{"compound": "Au (gold)", "space_group": "I4/mmm, No. 139", "method": "DFT-r2SCAN", "imaginary dielectric function ε_2 (interband only) at 3 eV": 7.1, "imaginary dielectric function ε_2 (interband only) at 5 eV": 5.0}
{"compound": "Mg₄Pd₂Ag₃", "space_group": "P3̄m1, No. 164", "method": "DFT-r2SCAN", "imaginary dielectric function ε_2 (interband only) at 3 eV": 8.0, "imaginary dielectric function ε_2 (interband only) at 5 eV": 3.4}
{"compound": "NiIr₃", "space_group": "Cmmm, No. 65", "method": "DFT-r2SCAN", "imaginary dielectric function ε_2 (interband only) at 0.5 eV": 147, "imaginary dielectric function ε_2 (interband only) at 0.75 eV": 98, "imaginary dielectric function ε_2 (interband only) at 1 eV": 58, "imaginary dielectric function ε_2 (interband only) at 1.25 eV": 46, "imaginary dielectric function ε_2 (interband only) at 1.5 eV": 43, "imaginary dielectric function ε_2 (interband only) at 2 eV": 30}
{"compound": "Hf₅Sn₃Se", "space_group": "P6₃/mcm, No. 193", "method": "DFT-r2SCAN", "imaginary dielectric function ε_2 (interband only) at 0.5 eV": 48, "imaginary dielectric function ε_2 (interband only) at 0.75 eV": 50, "imaginary dielectric function ε_2 (interband only) at 1 eV": 35, "imaginary dielectric function ε_2 (interband only) at 1.25 eV": 25, "imaginary dielectric function ε_2 (interband only) at 1.5 eV": 21, "imaginary dielectric function ε_2 (interband only) at 2 eV": 19}
{"compound": "SrCa₄La", "space_group": "P4/mmm, No. 123", "method": "DFT-r2SCAN", "imaginary dielectric function ε_2 (interband only) at 0.5 eV": 82, "imaginary dielectric function ε_2 (interband only) at 0.75 eV": 46, "imaginary dielectric function ε_2 (interband only) at 1 eV": 26, "imaginary dielectric function ε_2 (interband only) at 1.25 eV": 19, "imaginary dielectric function ε_2 (interband only) at 1.5 eV": 13, "imaginary dielectric function ε_2 (interband only) at 2 eV": 6.9}
{"compound": "SrMgPt₂Sn", "space_group": "I4̄m2, No. 119", "method": "DFT-r2SCAN", "imaginary dielectric function ε_2 (interband only) at 0.5 eV": 64, "imaginary dielectric function ε_2 (interband only) at 0.75 eV": 34, "imaginary dielectric function ε_2 (interband only) at 1 eV": 24, "imaginary dielectric function ε_2 (interband only) at 1.25 eV": 22, "imaginary dielectric function ε_2 (interband only) at 1.5 eV": 16, "imaginary dielectric function ε_2 (interband only) at 2 eV": 9.2}
{"compound": "BaZn₂In", "space_group": "R3m, No. 160", "method": "DFT-r2SCAN", "imaginary dielectric function ε_2 (interband only) at 0.5 eV": 44, "imaginary dielectric function ε_2 (interband only) at 0.75 eV": 50, "imaginary dielectric function ε_2 (interband only) at 1 eV": 24, "imaginary dielectric function ε_2 (interband only) at 1.25 eV": 22, "imaginary dielectric function ε_2 (interband only) at 1.5 eV": 16, "imaginary dielectric function ε_2 (interband only) at 2 eV": 5.9}
{"compound": "Ca₃Ni₃Cu", "space_group": "Cmcm, No. 63", "method": "DFT-r2SCAN", "imaginary dielectric function ε_2 (interband only) at 0.5 eV": 41, "imaginary dielectric function ε_2 (interband only) at 0.75 eV": 38, "imaginary dielectric function ε_2 (interband only) at 1 eV": 31, "imaginary dielectric function ε_2 (interband only) at 1.25 eV": 27, "imaginary dielectric function ε_2 (interband only) at 1.5 eV": 20, "imaginary dielectric function ε_2 (interband only) at 2 eV": 15}
{"compound": "Ra2ScIrO6", "space_group": "Fm-3m", "method": "DFT-r2SCAN", "imaginary dielectric function ε_2 (interband only) at 3 eV": 1.4, "imaginary dielectric function ε_2 (interband only) at 5 eV": 2.5}
{"compound": "YbC2", "space_group": "I4/mmm", "method": "DFT-r2SCAN", "imaginary dielectric function ε_2 (interband only) at 0.5 eV": 17, "imaginary dielectric function ε_2 (interband only) at 0.75 eV": 15, "imaginary dielectric function ε_2 (interband only) at 1 eV": 17, "imaginary dielectric function ε_2 (interband only) at 1.25 eV": 16, "imaginary dielectric function ε_2 (interband only) at 1.5 eV": 8.9, "imaginary dielectric function ε_2 (interband only) at 2 eV": 4.4}
{"compound": "SrIr₂GeAs", "space_group": "I4mm, No. 107", "method": "DFT-r2SCAN", "imaginary dielectric function ε_2 (interband only) at 3 eV": 12, "imaginary dielectric function ε_2 (interband only) at 5 eV": 7.5}
{"compound": "Pd2Pt6In", "space_group": "P42/mnm", "method": "DFT-r2SCAN", "imaginary dielectric function ε_2 (interband only) at 0.5 eV": 154, "imaginary dielectric function ε_2 (interband only) at 0.75 eV": 79, "imaginary dielectric function ε_2 (interband only) at 1 eV": 50, "imaginary dielectric function ε_2 (interband only) at 1.25 eV": 35, "imaginary dielectric function ε_2 (interband only) at 1.5 eV": 29, "imaginary dielectric function ε_2 (interband only) at 2 eV": 19}
{"compound": "SrPd3As", "space_group": "P4/nmm", "method": "DFT-r2SCAN", "imaginary dielectric function ε_2 (interband only) at 3 eV": 12, "imaginary dielectric function ε_2 (interband only) at 5 eV": 4.8}
{"compound": "Sr₅Zn₆", "space_group": "Cmmm, No. 65", "method": "DFT-r2SCAN", "imaginary dielectric function ε_2 (interband only) at 0.5 eV": 70, "imaginary dielectric function ε_2 (interband only) at 0.75 eV": 42, "imaginary dielectric function ε_2 (interband only) at 1 eV": 29, "imaginary dielectric function ε_2 (interband only) at 1.25 eV": 19, "imaginary dielectric function ε_2 (interband only) at 1.5 eV": 13, "imaginary dielectric function ε_2 (interband only) at 2 eV": 8.0}
{"compound": "Sr₃Mg₃In₈", "space_group": "Immm, No. 71", "method": "DFT-r2SCAN", "imaginary dielectric function ε_2 (interband only) at 3 eV": 12, "imaginary dielectric function ε_2 (interband only) at 5 eV": 3.4}
{"compound": "Co₃Pt", "space_group": "I4/mmm, No. 139", "method": "DFT-r2SCAN", "imaginary dielectric function ε_2 (interband only) at 0.5 eV": 107, "imaginary dielectric function ε_2 (interband only) at 0.75 eV": 61, "imaginary dielectric function ε_2 (interband only) at 1 eV": 42, "imaginary dielectric function ε_2 (interband only) at 1.25 eV": 30, "imaginary dielectric function ε_2 (interband only) at 1.5 eV": 27, "imaginary dielectric function ε_2 (interband only) at 2 eV": 21}